First-principles data

Q: What does DFT-r2SCAN give for HfZrNi [Ima2, no. 46]?
A: The states at the Fermi level is 0.86 per eV per atom.

Q: What does DFT-r2SCAN give for Mg5Ga2Bi [I4/mcm, no. 140]?
A: The states at the Fermi level is 0.41 per eV per atom.

Task: estimate the DFT-r2SCAN result for MgNiIn3 [P2_1/m, no. 11].
Answer: states at the Fermi level 0.34 per eV per atom

Q: What does DFT-r2SCAN give for ScZrPd [P4mm, no. 99]?
A: The states at the Fermi level is 0.73 per eV per atom.